Task: estimate the transition-state theory on optB88-vdW//r2SCAN+rVV10 (no better than guessing on published processes) result for the initial uptake of (cyclopentadienyl)trimethoxohafnium with no inhibitor on surface pair a-Si3N4 (NH2 at 4.3 nm⁻², NH at 4.3 nm⁻²) versus a-SiO2 (OH at 4.1 nm⁻²) (p_precursor = 10 Pa) (remark: r2SCAN+rVV10 missed its lab check on sticking probabilities; first steps on ideal surfaces, not a film's selectivity; one patch of a glass that a learned potential made; the slab has a lower form; this approach missed its lab check on selectivity).
Answer: lg of the rate of uptake on Si3N4 divided by the rate of uptake on SiO2, T = 150 °C -3.2, lg of the rate of uptake on Si3N4 divided by the rate of uptake on SiO2, T = 250 °C -3.8 and lg of the rate of uptake on Si3N4 divided by the rate of uptake on SiO2, T = 350 °C -4.4